Compound, Space group, Case, Functional, Result
NbNiSi, No. 129, -, GGA-PBEsol, density of states within about 0.2 eV of the Fermi level 0.802 states/eV per atom; shear modulus (Hill average) 112.4 GPa; Young's modulus (Hill average) 287.8 GPa; elastic constant C11 321.0 GPa; elastic constant C12 169.8 GPa; elastic constant C13 152.6 GPa
K2CaSn2S4, No. 12, under biaxial strain of +1.2% in the (100) plane, GGA-PBEsol, volume 30.3 Å³/atom
BaCu2Sn, No. 166, -, HSE, lowest optical phonon at the zone centre (negative if imaginary) 53.15 cm⁻¹
C2HgN2, I-42d, at 1.5 GPa, r²SCAN+D3(BJ), lowest optical phonon at the zone centre (negative if imaginary) 40.18 cm⁻¹